DFT results

Calculations on a neutral I vacancy (next to 2 Ag) in BaAgI3 (C2/m) (30-atom cell) with HSE06 yield a calculated largest gap near E<sub>F</sub> of 2.755 eV, a calculated HOMO-LUMO energy gap ΔE<sub>HL</sub> of 0.209 eV and a maximum local spin moment of 0.115 Bohr magnetons.
With TM, we obtain for a sheet of Zr2TiPdTe8 (Pm) (2 layers) a work function of 4.8 eV.
Calculations on the (001) surface of Na3ScF6 (P21/c) (4.1 Å film) with HISS yield a CBM depth below vacuum of 0.9 eV.
With HSE12, we obtain for a (101)-oriented surface of TaNb<sub>2</sub>Si<sub>2</sub> (P4/mbm) (12.3 Å thin film) (remark: doubtful: it includes the strain energy of another functional's geometry) a specific surface energy of 2.8 J m-2.
With PBEsol, we obtain for a (100)-oriented surface of Rb<sub>2</sub>SiH<sub>5</sub>F (I4mm) (8.6 Å thin film) an ionization potential of 4.3 eV.
With r2SCAN, we obtain for a (110)-oriented surface of Hf<sub>2</sub>MnRh (P4/mmm) (6.7 Å thin film) (remark: doubtful) a work function of 4.1 eV.
Calculations on Bi substituting for Sn in CaSn2S3 (I4/mmm) (1 in 10) with r2SCAN yield a unit cell dimension a of 4.098 Å, a cell parameter along the c axis of 17.39 Å, a mean dopant–neighbour distance over the 6 closest atoms of 2.875 Å and an atomic volume change ΔΩ/Ω<sub>0</sub> of 0.430 %.
Calculations on calcium-site sodium in CaCo<sub>2</sub>As<sub>2</sub> (Cmme) (site fraction 1/6) with r2SCAN yield a density of states within about 0.4 eV of the Fermi energy of 0.641 states/eV per atom, a spin polarisation near the Fermi level of -7.37 %, a total spin moment m<sub>s</sub> of the cell of 4.837 Bohr magnetons and a maximum local spin moment of 1.004 Bohr magnetons.
Calculations on K<sub>3</sub>RbCd<sub>2</sub>Cl<sub>4</sub>Br<sub>4</sub> (Amm2) with MS1 yield a ΔE<sub>f</sub> of -1.6 eV/atom.
Calculations on the neutral hydrogen interstitial in RuSn (Pm-3m) (32-atom host supercell) with r2SCAN yield a maximum host-atom displacement Δr<sub>max</sub> of 0.099 Å.
With r2SCAN, we obtain for a neutral indium vacancy defect (site 1 of 2) in In<sub>2</sub>Ga<sub>3</sub>P<sub>4</sub>Sb (P1) (30-atom host supercell) a maximum local spin moment of 0.485 Bohr magnetons.
With WC, we obtain for the (10-10) surface of Ca2Cu3Zn (P63/mmc) (9.2 Å film) (remark: doubtful) a density of states within about 0.2 eV of the Fermi energy of 0.520 states/eV per atom.